{"formula": "Li6BeO4", "sg": "P6_3mc", "xc": "r²SCAN, at 300 K with vibrations", "r2SCAN volume at 300 K including vibrational effects [Å^3/atom]": 7.81}
{"formula": "ZrSnO4", "sg": "Pmmm", "xc": "r²SCAN, at 300 K with vibrations", "r2SCAN volume at 300 K including vibrational effects [Å^3/atom]": 12.59}
{"formula": "rhombohedral Lu6MoO12", "xc": "r²SCAN, at 300 K with vibrations", "r2SCAN volume at 300 K including vibrational effects [Å^3/atom]": 12.88}
{"formula": "elpasolite K2NaFeF6", "xc": "r²SCAN, at 300 K with vibrations", "r2SCAN volume at 300 K including vibrational effects [Å^3/atom]": 14.66}